First-principles data

| Compound | Space group | System | Method | Remark | Result |
|---|---|---|---|---|---|
| aqueous cleavage of the Hf-N bond of Hf(NH2)3-NHHf(NH2)3 (a cluster model of a nitrogen-rich nitride of Hf) by OH⁻ | - | 3 more waters included explicitly, 1 mol dm⁻³ etchant, proceeds by hydrolysis | LC-ωPBE-D3(BJ)/SMD//B3LYP-D4 | this method missed its lab check; the metal has fewer neighbors than in many solids, so may react far more easily than its film; the metal may hold too few waters; ωB97M-V's barriers on metals are below measured ones; forms with a further bridge, which can be much lower, were left out | Gibbs energy barrier at 25 °C (largest rise from the reactants or any minimum reached first) 55.5 kJ/mol; log10 of the Eyring rate per bond in s⁻¹ (25 °C, 1 mol/L of etchant) 3.1 |
| Co_2 adsorbed on C54-phase TiSi₂(001), clean surface | - | most stable structure found, including reactions with the surface | r2SCAN+rVV10 | this method missed its lab check; may include a change of the surface itself; it reacts with the surface, and a lower structure may well be missing; the thin slab distorts; the surface is metastable, as it has a lower form; the reference is hcp Co, though this method puts fcc lower | energy per atom relative to the bulk metal -0.43 eV |
| the aqueous cleavage of the Si-H bond of SiH(SiH3)2-H (a cluster model of silicon) by F⁻ | - | no further explicit waters, etchant at 1 mol/L, associative path | B3LYP-D4/C-PCM | this method missed its lab check; rough, as its top isn't a saddle; with so few waters the barrier may be far off | Gibbs energy rise at 25 °C (between the two points that set ωB97M-V's barrier) 94.6 kJ/mol |
| alpha-alumina | R3̄c | Pb_Al, charge 0, spin 1/2, about C3 symmetry, nucleus: Al with 6 O at 1.83 to 2.01 Å, 3.37 Å from the atom with the most spin, mean of 3 alike | DD-PBE0 on HSE06 geometries | - | quadrupole coupling eQVzz/h of ²⁷Al -6.22 MHz; net spin on the atom (in its Voronoi cell) -0.001 electrons |
| Si(001) with an overlayer of Al₂O₃ | - | O vacancy with added 2 H (charge 0; 0.2 Å into the Si from the interface; nearest its centre are Si at 1.0 Å, H at 1.4 Å and O at 1.4 Å) in a stack | PBEsol on HSE06 geometries | atoms' shifts narrowly missed their lab check; one small model of the interface; includes a wider rearrangement of the stack | initial-state Si 2p binding-energy shift caused by the defect (one atom 5.2 Å from the defect's centre) 0.10 eV |
| wurtzite-phase AlN (0001) layer between two grounded Ti-terminated TiN (111) contacts | - | 8 cation planes thick, rock-salt TiN strained to fit the film, abrupt single-domain model, with 1/3 N removed for each outermost cation at its top interface | PBEsol with a finer k-mesh on r2SCAN+rVV10 geometries | not checked against measurements | energy difference between the polarities (polarized up minus down) 0.14 J/m² |
| reaction AlH₂I* → AlHI* + H* on Al-terminated D023-ZrAl₃(110) | - | - | rev-vdW-DF2 | this method missed its lab check | activation barrier from the adsorbed reactant 0.37 eV; energy of the transition state relative to the gas-phase reactant -1.95 eV |
| α-cristobalite SiO₂(101) surface with 4.9 single silanol groups per nm² | - | band of the symmetric Si-C stretch of CH3 bonded to Si (mixed with the Si-N stretch of N bonded to two C and Si; one mode per cell) at the reacting site after the step O-H* + SiMe2(NMe2)2 → O-SiMe2(NMe2)* + HNMe2, A_cell = 1.6 nm² | r2SCAN+rVV10 | the product may have lower forms; less sure, as it couples to atoms that were held | share of the named motion in the band 35 % |